{"formula": "La-Ag-Ga compound La₃AgGa₂", "sg": "P4/mmm", "xc": "DFT (r2SCAN)", "⟨V_Bader⟩(La) [Å3]": 25.0, "⟨V_Bader⟩(Ag) [Å3]": 29.7, "⟨V_Bader⟩(Ga) [Å3]": 29.0}
{"formula": "Gd-Th-Au compound GdThAu₂", "sg": "Pmn2₁", "xc": "DFT (r2SCAN)", "⟨V_Bader⟩(Gd) [Å3]": 18.8, "⟨V_Bader⟩(Th) [Å3]": 24.4, "⟨V_Bader⟩(Au) [Å3]": 29.2}
{"formula": "YAs₃S₆", "sg": "P2₁/m", "xc": "r2SCAN+rVV10", "⟨V_Bader⟩(Y) [Å3]": 13.8, "⟨V_Bader⟩(As) [Å3]": 18.2, "⟨V_Bader⟩(S) [Å3]": 25.8}
{"formula": "RaNiAtO₆", "sg": "C2", "xc": "r2SCAN+U", "⟨V_Bader⟩(Ra) [Å3]": 30.1, "⟨V_Bader⟩(Ni) [Å3]": 7.7, "⟨V_Bader⟩(At) [Å3]": 11.7, "⟨V_Bader⟩(O) [Å3]": 15.6}
{"formula": "Mn-Pd-Al compound MnPd₃Al₂", "sg": "P4/mmm", "xc": "DFT (r2SCAN)", "⟨V_Bader⟩(Mn) [Å3]": 12.1, "⟨V_Bader⟩(Pd) [Å3]": 20.8, "⟨V_Bader⟩(Al) [Å3]": 6.3}
{"formula": "MgPd2Al3", "sg": "P6/mmm", "xc": "DFT (r2SCAN)", "⟨V_Bader⟩(Mg) [Å3]": 7.0, "⟨V_Bader⟩(Pd) [Å3]": 30.6, "⟨V_Bader⟩(Al) [Å3]": 10.8}
{"formula": "CdSnSBr₂", "sg": "Cmcm", "xc": "r2SCAN+rVV10", "⟨V_Bader⟩(Cd) [Å3]": 17.0, "⟨V_Bader⟩(Sn) [Å3]": 25.0, "⟨V_Bader⟩(S) [Å3]": 27.7, "⟨V_Bader⟩(Br) [Å3]": 32.8}
{"formula": "Ti2Ni3Si4", "sg": "Cmce", "xc": "DFT (r2SCAN)", "⟨V_Bader⟩(Ti) [Å3]": 10.1, "⟨V_Bader⟩(Ni) [Å3]": 12.9, "⟨V_Bader⟩(Si) [Å3]": 13.2}